DFT results

crystal	space group	system	functional	remark	result
Ag2AlTe3	Cc	at 300 K	r2SCAN+rVV10	-	wavenumber below which modes carry 50% of the heat in a polycrystal with 100 nm grains 23 cm^-1; wavenumber below which modes carry 90% of the heat in a polycrystal with 100 nm grains 79 cm^-1
BaBiMgF$_{7}$	P2$_{1}$/c, #14	-	r²SCAN	-	average self-force constant of Ba 89 N/m; average self-force constant of Bi 231 N/m; average self-force constant of Mg 197 N/m; average self-force constant of F 88 N/m
P-phase Cu$_{2}$MoS$_{4}$	-	-	r2SCAN+SOC	The undoped crystal's own electrons and holes change the coefficient by 10 μV/K or more up to 10¹⁸ per cm³ at 900 K, and the second set's often at heavier doping and lower temperature too. Those values hang on the gap, and on giving electrons and holes the same relaxation time. r2SCAN usually makes a gap too narrow. HSE06 gives these bands a gap of 1.82 eV	a-axis electrical conductivity per relaxation time σ/τ of the undoped material at 600 K 0.00012 ×10¹⁸ per Ω m s; a-axis electrical conductivity per relaxation time σ/τ of the undoped material at 900 K 0.010 ×10¹⁸ per Ω m s; intrinsic c-axis conductivity per unit relaxation time (σ$_{c}$/τ) at T = 600 K 0.00016 ×10¹⁸ per Ω m s; intrinsic c-axis conductivity per unit relaxation time (σ$_{c}$/τ) at T = 900 K 0.012 ×10¹⁸ per Ω m s
cubic Mg$_{2}$Si	-	electrons	PBEsol on HSE06 bands	The power factor isn't converged with the carriers' mesh of wavevectors	maximum phonon energy 43 meV
h-BN	-	electrons	r2SCAN+SOC	-	absolute Seebeck coefficient S(T = 300 K) at doping level N = 1e+18 cm⁻³ -605 μV/K; absolute Seebeck coefficient S(T = 300 K) at doping level N = 1e+19 cm⁻³ -408 μV/K; absolute Seebeck coefficient S(T = 300 K) at doping level N = 1e+20 cm⁻³ -215 μV/K; absolute Seebeck coefficient S(T = 300 K) at doping level N = 1e+21 cm⁻³ -67 μV/K
YGaI	P-3m1	-	PBEsol+SOC	-	phonon energy ħω below which 50% of the resistivity ρ(77 K) arises 14 meV
Ca2ScOsO6	P21/c	-	r²SCAN	-	first moment of the normalized calcium partial phonon density of states 205 cm^-1; first moment of the normalized scandium partial phonon density of states 294 cm^-1; first moment of the normalized osmium partial phonon density of states 199 cm^-1; first moment of the normalized oxygen partial phonon density of states 425 cm^-1
BaMn$_{2}$(P$_{2}$O$_{7}$)$_{2}$	P-1, #2	T/K = 600	r2SCAN+U	-	third-order force as a percentage of the second-order force for classical thermal displacements 18; 4ph percentage of the scattering rate of heat-carrying modes 13; wave-like tunneling share of κ$_{L}$ in percent 26